Simulation summary

Calculations on Pd6In2B [#123] with r²SCAN yield a computed energy gap of 0.0 eV.
With derived from perturbation theory for the dielectric response (r2SCAN), we obtain for Mo2O6·H2O [#36] a maximum refractive index n over all polarization directions of 2.43 and a largest principal value of Z*(Mo) of 10.45 e.